Simulation summary

When aluminum substituted for silicon at the (111) twin boundary in MnP-structured NiSi (boundary loaded with 0.88 solute atoms per nm²) is calculated with DFT-r2SCAN (remark: the solute's site lies off the boundary plane), the shortest Al-Ni distance is 2.38 Å, the shortest Al-Si distance is 2.64 Å and the expansion normal to the boundary, relative to the clean one is 0.01 Å.